Computed values

At the RPBE//rev-vdW-DF2 level, the surface reaction HF_ad → F_ad + H_ad on Mo(110) in the presence of 11.6 preadsorbed C per nm² (A = 1.12 nm²) (remark: the layer has a lower arrangement that the search missed; the surface itself rearranges; counts from the reactant's rearranged layer; the search may have missed a lower arrangement of the layer; may include a further rebuilding of the surface) shows an energy of the transition state less that on the clean surface, both relative to the gas of 0.15 eV. At the r2SCAN+rVV10//rev-vdW-DF2 level, the reaction CH3CH2OH* → CH3CHOH* + H* on Ru(0001) precovered with 1.9 (EtCp) per nm² (1.59 nm² cell) (remark: the same calculation in rev-vdW-DF2 missed its lab check on clean surfaces' barriers; it binds differently on the clean surface; the clean surface's cell may differ in width) shows an energy of the transition state less that on the clean surface, both relative to the gas of 0.56 eV. At the optB88-vdW//rev-vdW-DF2 level, H2* dissociation to 2 H* on Ir(111) pre-covered with 23.3 B atoms/nm² (A = 1.03 nm²) (remark: the same calculation in rev-vdW-DF2 missed its lab check on clean surfaces' barriers; the search may have missed a lower arrangement of the layer; the clean surface's value is doubtful) shows an energy of the transition state less that on the clean surface, both relative to the gas of 0.23 eV. At the optB88-vdW//rev-vdW-DF2 level, the reaction Rh(C2H4)2(Cp)* → Rh(cyclo[CCHCHCHCH])(C2H4)2* + H* on Rh(111) precovered with 10.2 O per nm² (A = 1.57 nm²) (remark: the same calculation in rev-vdW-DF2 missed its lab check on clean surfaces' barriers; it binds differently on the clean surface) shows an energy of the transition state less that on the clean surface, both relative to the gas of 0.07 eV. According to rev-vdW-DF2, the elementary step MoOCl4* → MoOCl3* + Cl* on the Si termination of tetragonal MoSi2(112) at 12.1 nm⁻² O precoverage (A = 1.24 nm²) (remark: this method missed its lab check on clean surfaces' barriers; the layer has a lower arrangement that the search missed; the surface itself rearranges; may include a further rebuilding of the surface; it binds differently on the clean surface; the top lies below the separated reactants or products) has an energy of the transition state less that on the clean surface, both relative to the gas of 1.10 eV. At the RPBE//rev-vdW-DF2 level, the reaction SiH2I2* → SiHI2* + H* on Si-terminated CoSi2(111) precovered with 4.0 (Cp) per nm² (A = 1.49 nm²) (remark: the clean surface's cell may differ in width; the clean surface's value is doubtful) shows an energy of the transition state less that on the clean surface, both relative to the gas of 1.54 eV. At the RPBE//rev-vdW-DF2 level, the reaction Cu(dmap)2* → Cu(CH3N(CH3)CH2C(CH3)O)(dmap)* + H* on Al-terminated θ-CuAl2(001) precovered with 1.1 dmap per nm² (1.83 nm² cell, dmap: 1-dimethylamino-2-propoxide) (remark: the surface itself rearranges; it binds differently on the clean surface) shows an energy of the transition state less that on the clean surface, both relative to the gas of 1.18 eV. According to RPBE//rev-vdW-DF2, the reaction AlH3(N(CH3)3)* → AlH3* + N(CH3)3* on Al/Ni-terminated NiAl(110) precovered with 12.8 Al per nm² (A = 0.94 nm²) (remark: only an estimate, as no saddle converged; the clean surface's value is doubtful) has an energy of the transition state less that on the clean surface, both relative to the gas of 0.26 eV. At the optB88-vdW//rev-vdW-DF2 level, the reaction Ni(CH2CHCH2)(Cp)* → Ni(CH2CHCH2)* + (Cp)* on Ni/Si-terminated NiSi(111) precovered with 2.6 Si per nm² (1.16 nm² cell) (remark: the same calculation in rev-vdW-DF2 missed its lab check on clean surfaces' barriers; the clean surface was searched harder than the layer; DFT didn't follow the whole path; the clean surface's value is doubtful; it binds differently on the clean surface) shows an energy of the transition state less that on the clean surface, both relative to the gas of 0.50 eV. According to r2SCAN+rVV10//rev-vdW-DF2, the reaction SiBr2* → SiBr* + Br* on Si-terminated C54-TiSi2(111) precovered with 17.6 Si per nm² (1.36 nm² cell) (remark: the same calculation in rev-vdW-DF2 missed its lab check on clean surfaces' barriers; the layer has a lower arrangement that the search missed; the barrier may be far too high, as the path may not begin at the reactant's lowest pose; the surface itself rearranges; the layer rearranges into a lower form than its reference; the search may have missed a lower arrangement of the layer; the clean surface's value is doubtful) has an energy of the transition state less that on the clean surface, both relative to the gas of -0.99 eV.